Cu2ScAlO4 in P-3m1
functional: GGA-PBE
remark: without LO-TO splitting
top optical phonon: 732 cm-1